Calculated properties

Within r2SCAN meta-GGA, Hf on Y's site next to interstitial H in cubic Y2O3 (space group Ia-3) (charge 0, on the Y site with 6 O at 2.28 Å) (remark: such values missed their lab check, which had only other elements) is found to have an Y 3d XPS binding energy shift from the pristine host (initial-state approximation, one atom 2.0 Å away from the defect center) of 0.12 eV, an Y 3d XPS binding energy shift from the pristine host (initial-state approximation, one atom 2.5 Å away from the defect center) of 0.03 eV, an Y 3d XPS binding energy shift from the pristine host (initial-state approximation, one atom 3.4 Å away from the defect center) of 0.06 eV, an Y 3d XPS binding energy shift from the pristine host (initial-state approximation, one atom 4.4 Å away from the defect center) of -0.03 eV and an Y 3d XPS binding energy shift from the pristine host (initial-state approximation, one atom 4.9 Å away from the defect center) of 0.19 eV.